{"formula": "silicon nitride wet-etch step in which H2O cleaves the Si-N bond of the model cluster Si(NHSiH₃)₂(NH₂)-NH₂ in aqueous solution", "case": "pure water, 3 explicit water molecules added, via the associative pathway", "xc": "ωB97M-V/SMD//B3LYP-D4", "remark": "this method missed its lab check", "G(reactant complex) − G(separated reactants) at 25 °C [kJ mol⁻¹]": 16.2, "activation free energy from the separated reactants to the first transition state (Si–O bond formation) at 25 °C [kJ mol⁻¹]": 81.8, "G(adduct intermediate) − G(separated reactants) at 25 °C [kJ mol⁻¹]": -6.7, "ΔG‡(TS2) with respect to the separated reactants for Si–N bond scission at 25 °C [kJ mol⁻¹]": -3.2, "G_rel of the product complex (25 °C, reference: infinitely separated reactants) [kJ mol⁻¹]": -35.5}
{"formula": "Zn-O bond cleavage in Zn(OH)(H₂O)₂-OGa(OH)₂(H₂O) (a cluster model for In, Ga, Zn or Sn oxides such as IGZO or ITO) by aqueous HCl", "case": "with 3 extra waters treated explicitly, 1 mol L⁻¹ preassembled etchant, metal first coordinates the incoming group", "xc": "ωB97M-V/C-PCM//B3LYP-D4", "remark": "this method missed its lab check; includes the metal's uptake of water; the metal may hold too few waters; forms with a further bridge, which can be much lower, were left out", "G(reactant complex) − G(separated reactants) at 25 °C [kJ mol⁻¹]": -79.2, "activation free energy from the separated reactants to the first transition state (Zn–Cl bond formation) at 25 °C [kJ mol⁻¹]": -58.2, "ΔG(INT) relative to isolated reactants (bond unbroken, new metal-bound group other than H₂O, T = 25 °C) [kJ mol⁻¹]": -91.6, "ΔG‡(TS2) with respect to the separated reactants for Zn–O bond scission at 25 °C [kJ mol⁻¹]": -75.8, "G_rel of the product complex (25 °C, reference: infinitely separated reactants) [kJ mol⁻¹]": -86.6}
{"formula": "Si(NH₂)(OH)₂-OSiH₃ + OH⁻ reaction in water (Si–O cleavage, silicon oxynitride cluster model)", "case": "3 additional explicit water molecules, 1 M etchant, associative mechanism", "xc": "ωB97M-V/C-PCM//B3LYP-D4", "remark": "this method missed its lab check", "G(reactant complex) − G(separated reactants) at 25 °C [kJ mol⁻¹]": -6.1, "G(TS1) − G(separated reactants) for Si–O bond formation with H transfer at 25 °C [kJ mol⁻¹]": 37.3, "G(adduct intermediate) − G(separated reactants) at 25 °C [kJ mol⁻¹]": 8.5, "ΔG‡(TS2) with respect to the separated reactants for Si–O bond scission at 25 °C [kJ mol⁻¹]": 27.6, "G_rel of the product complex (25 °C, reference: infinitely separated reactants) [kJ mol⁻¹]": -16.0}
{"formula": "aqueous cleavage of the Ge-Ge bond of GeH2(GeH3)-GeH3 (a cluster model of germanium) by HF with H3O⁺", "case": "direct mechanism with no adduct intermediate, 3 additional explicit waters, preformed etchant complex at 1 mol/L", "xc": "ωB97M-V/C-PCM//B3LYP-D4", "remark": "this method missed its lab check", "G(reactant complex) − G(separated reactants) at 25 °C [kJ mol⁻¹]": 62.2, "free-energy barrier from the separated reactants for Ge–F bond formation and Ge–Ge bond cleavage with 3 hydrogen transfers at 25 °C [kJ mol⁻¹]": 205.2, "G_rel of the product complex (25 °C, reference: infinitely separated reactants) [kJ mol⁻¹]": 39.3}
{"formula": "Si-Ge bond rupture by the OH⁻ anion in aqueous media for the native-oxide-capped SiGe cluster model Si(OSiH₃)(GeH₃)₂-GeH₃", "case": "3 additional explicit water molecules, 1 M etchant, associative mechanism", "xc": "LC-ωPBE-D3(BJ)/SMD//B3LYP-D4", "remark": "this method missed its lab check", "G(reactant complex) − G(separated reactants) at 25 °C [kJ mol⁻¹]": 35.7, "relative free energy ΔG of the adduct IM1 at 25 °C (separated reactants taken as zero) [kJ mol⁻¹]": 18.0, "ΔG‡(TS2) with respect to the separated reactants for Si–Ge bond scission at 25 °C [kJ mol⁻¹]": 29.3, "G_rel of intermediate 2 after bond scission and attachment of a new group to the center (25 °C, reference: separated reactants) [kJ mol⁻¹]": 9.3, "ΔG(separated reactants → H-transfer TS3) at 25 °C [kJ mol⁻¹]": 11.8, "G_rel of the product complex (25 °C, reference: infinitely separated reactants) [kJ mol⁻¹]": -86.0}
{"formula": "water-induced Si–C bond rupture in a low-κ organosilicate modeled as a Si(OSiH₃)₂(OH)-CH₃ cluster in aqueous solution", "case": "pure water, 3 explicit water molecules added, via the associative pathway", "xc": "ωB97M-V/C-PCM//B3LYP-D4", "remark": "this method missed its lab check", "G(reactant complex) − G(separated reactants) at 25 °C [kJ mol⁻¹]": 18.4, "relative Gibbs free energy of TS1 (Si-O bond forming and 2 H transfers, 25 °C, separated reactants set to zero) [kJ mol⁻¹]": 119.8, "G(adduct intermediate) − G(separated reactants) at 25 °C [kJ mol⁻¹]": 116.9, "ΔG‡(TS2) with respect to the separated reactants for Si–C scission with H transfer at 25 °C [kJ mol⁻¹]": 211.6, "G_rel of the product complex (25 °C, reference: infinitely separated reactants) [kJ mol⁻¹]": -69.1}
{"formula": "acid hydrolysis of the Ta–O bond in the Ta₂O₅ cluster model TaO(OH)₂-OTaO(OH)₂ by aqueous H₃O⁺", "case": "microsolvated by 3 additional H2O, c(etchant) = 1 mol/L, bond hydrolysis", "xc": "ωB97M-V/SMD//B3LYP-D4", "remark": "this method missed its lab check; includes the metal's uptake of water; the metal may hold too few waters; forms with a further bridge, which can be much lower, were left out", "G(reactant complex) − G(separated reactants) at 25 °C [kJ mol⁻¹]": -80.8, "ΔG(separated reactants → TS) at 25 °C for Ta–O rupture [kJ mol⁻¹]": -3.0, "G_rel of the product complex (25 °C, reference: infinitely separated reactants) [kJ mol⁻¹]": -10.0}
{"formula": "aqueous cleavage of the Si-H bond of Si-H on the dimer of a nine-atom cage cut from Si(100) and capped with H (a cluster model of silicon) by HF2⁻", "case": "3 additional explicit water molecules, 1 M etchant, associative mechanism", "xc": "r²SCAN-D4/SMD//B3LYP-D4", "remark": "this method missed its lab check", "G(reactant complex) − G(separated reactants) at 25 °C [kJ mol⁻¹]": 29.2, "activation free energy from the separated reactants to the first transition state (Si–F bond formation) at 25 °C [kJ mol⁻¹]": 85.0, "G(adduct intermediate) − G(separated reactants) at 25 °C [kJ mol⁻¹]": 63.0, "ΔG(TS2, Si–H cleavage + H transfer) vs. separated reactants at 25 °C [kJ mol⁻¹]": 96.3, "G_rel of the product complex (25 °C, reference: infinitely separated reactants) [kJ mol⁻¹]": -21.7}
{"formula": "Si-O bond breaking by F⁻(aq) in SiO₂ modeled as a Si(OH)₃-OSi(OH)₃ cluster", "case": "3 additional explicit water molecules, 1 M etchant, associative mechanism", "xc": "PBE0-D3(BJ)/SMD//B3LYP-D4", "remark": "this method missed its lab check", "G(reactant complex) − G(separated reactants) at 25 °C [kJ mol⁻¹]": -13.5, "activation free energy from the separated reactants to the first transition state (Si–F bond formation) at 25 °C [kJ mol⁻¹]": 25.2, "G(adduct intermediate) − G(separated reactants) at 25 °C [kJ mol⁻¹]": 10.9, "ΔG‡(TS2) with respect to the separated reactants for Si–O bond scission at 25 °C [kJ mol⁻¹]": 49.4, "G_rel of the product complex (25 °C, reference: infinitely separated reactants) [kJ mol⁻¹]": 15.9}
{"formula": "germanium–chlorine bond cleavage in Ge(OH)₃-Cl by HF under aqueous conditions", "case": "3 additional explicit water molecules, 1 M etchant, associative mechanism", "xc": "DLPNO-CCSD(T)/CBS//B3LYP-D4 plus ωB97M-V/SMD solvation", "remark": "this method missed its lab check", "G(reactant complex) − G(separated reactants) at 25 °C [kJ mol⁻¹]": 22.1, "G(TS1) − G(separated reactants) for Ge–F bond formation with H transfer at 25 °C [kJ mol⁻¹]": 45.8, "relative free energy ΔG of the adduct IM1 at 25 °C (separated reactants taken as zero) [kJ mol⁻¹]": 23.7, "Gibbs energy ΔG of transition state 2 (transfer of hydrogen) relative to the infinitely separated reactants at 25 °C [kJ mol⁻¹]": 30.2, "free energy of intermediate 2 (an adduct) with respect to the isolated reactants at 25 °C [kJ mol⁻¹]": 19.6, "G_rel of the product complex (25 °C, reference: infinitely separated reactants) [kJ mol⁻¹]": 21.9}
{"formula": "aqueous etch step in which water breaks the Si-H bond of Si(SiH₃)₃-H (cluster model for silicon) with the aid of NH₃", "case": "3 additional explicit water molecules, 1 M etchant, associative mechanism", "xc": "PBE0-D3(BJ)/SMD//B3LYP-D4", "remark": "this method missed its lab check", "G(reactant complex) − G(separated reactants) at 25 °C [kJ mol⁻¹]": 27.4, "G(TS1) − G(separated reactants) for Si–O bond formation with H transfer at 25 °C [kJ mol⁻¹]": 77.8, "G(adduct intermediate) − G(separated reactants) at 25 °C [kJ mol⁻¹]": 67.1, "Gibbs energy ΔG of the second TS (silicon–hydrogen bond cleavage and 2 hydrogen transfers) relative to the separate reactants at 25 °C [kJ mol⁻¹]": 95.5, "G_rel of the product complex (25 °C, reference: infinitely separated reactants) [kJ mol⁻¹]": -17.5}
{"formula": "aqueous-phase oxidation of In(OH)₂(H₂O)-PH₂ (a cluster representing InP) at the In-P bond by the HO₂⁻ ion", "case": "extra explicit H2O: 3, etchant: 1 mol/L, reaction type: multistep oxidation", "xc": "ωB97M-V/C-PCM//B3LYP-D4", "remark": "this method missed its lab check; includes the metal's uptake of water; the metal may hold too few waters", "G(reactant complex) − G(separated reactants) at 25 °C [kJ mol⁻¹]": -59.9, "Gibbs energy of the first intermediate relative to the separated reactants (with the bond whole and no new group other than water on the metal after the oxidant has split, 25 °C) [kJ/mol]": -361.2, "relative free energy of TS2 at 25 °C (In-O bond formation, separated reactants taken as zero) [kJ mol⁻¹]": -349.5, "Gibbs energy of the second intermediate relative to the separated reactants (with the bond whole and a new group other than water on the metal after the oxidant has split, 25 °C) [kJ/mol]": -352.0, "relative free energy of TS3 (2 H transfers, 25 °C, isolated reactants = 0) [kJ mol⁻¹]": -329.0, "Gibbs energy of the third intermediate relative to the separated reactants (with the bond whole and a new group other than water on the metal after the oxidant has split, 25 °C) [kJ/mol]": -344.3}
{"formula": "the aqueous cleavage of the Si-O bond of Si(OCH3)2(CH=CH2)-OCH3 by OH⁻", "case": "3 further explicit waters, etchant at 1 mol/L, associative path", "xc": "ωB97M-V/C-PCM//B3LYP-D4", "remark": "this method missed its lab check", "G(reactant complex) − G(separated reactants) at 25 °C [kJ mol⁻¹]": 38.3, "activation free energy from the separated reactants to the first transition state (Si–O bond formation) at 25 °C [kJ mol⁻¹]": 74.2, "G(adduct intermediate) − G(separated reactants) at 25 °C [kJ mol⁻¹]": 24.5, "ΔG(separated reactants → TS2) for Si–O bond cleavage with transfer of hydrogen at 25 °C [kJ mol⁻¹]": 46.4, "G_rel of the product complex (25 °C, reference: infinitely separated reactants) [kJ mol⁻¹]": -13.6}
{"formula": "the aqueous cleavage of the Si-N bond of Si(NH2)2F-NHSiH3 (a cluster model of silicon nitride) by acid hydrolysis with H3O⁺", "case": "1 further explicit water, etchant at 1 mol/L, associative path", "xc": "LC-ωPBE-D3(BJ)/SMD//B3LYP-D4", "remark": "this method missed its lab check; with so few waters the separated reactants lie too high, so the etchant seems too reactive", "G(reactant complex) − G(separated reactants) at 25 °C [kJ mol⁻¹]": -22.0, "activation free energy from the separated reactants to the first transition state (Si–O bond formation) at 25 °C [kJ mol⁻¹]": -12.6, "relative free energy ΔG of the adduct IM1 at 25 °C (separated reactants taken as zero) [kJ mol⁻¹]": -37.1, "Gibbs energy ΔG at 25 °C of transition state 2 (2 hydrogen transfers) referenced to infinitely separated reactants [kJ mol⁻¹]": -11.5, "free energy of intermediate 2 (an adduct) with respect to the isolated reactants at 25 °C [kJ mol⁻¹]": -97.2, "ΔG(TS3) vs. separated reactants (Si–O formation, H transfer, 25 °C) [kJ mol⁻¹]": -27.0}
{"formula": "aqueous-phase rupture of the Si–O linkage in Si(OH)₃-OGe(OH)₃, a cluster mimicking the oxide on SiGe, by the HF₂⁻ anion", "case": "3 additional explicit water molecules, 1 M etchant, associative mechanism", "xc": "r²SCAN-D4/SMD//B3LYP-D4", "remark": "this method missed its lab check", "G(reactant complex) − G(separated reactants) at 25 °C [kJ mol⁻¹]": -13.4, "G(TS1) − G(separated reactants) for Si–F bond formation with H transfer at 25 °C [kJ mol⁻¹]": 31.1, "relative free energy ΔG of the adduct IM1 at 25 °C (separated reactants taken as zero) [kJ mol⁻¹]": 6.9, "Gibbs energy ΔG of transition state 2 (transfer of hydrogen) relative to the infinitely separated reactants at 25 °C [kJ mol⁻¹]": 14.3, "free energy of intermediate 2 (an adduct) with respect to the isolated reactants at 25 °C [kJ mol⁻¹]": 17.4, "ΔG(TS3, Si–O cleavage) vs. separated reactants at 25 °C [kJ mol⁻¹]": 19.5}
{"formula": "water-induced Si–H scission in the Si model cluster SiH₂(SiH₃)-H under aqueous conditions", "case": "direct reaction in pure water with 3 more waters included explicitly, no intermediate adduct", "xc": "ωB97M-V/SMD//B3LYP-D4", "remark": "this method missed its lab check", "G(reactant complex) − G(separated reactants) at 25 °C [kJ mol⁻¹]": 20.1, "G(TS) − ΣG(isolated reactants) at 25 °C for Si–O formation and Si–H scission with transfer of 4 H [kJ mol⁻¹]": 129.6, "G_rel of the product complex (25 °C, reference: infinitely separated reactants) [kJ mol⁻¹]": -32.4}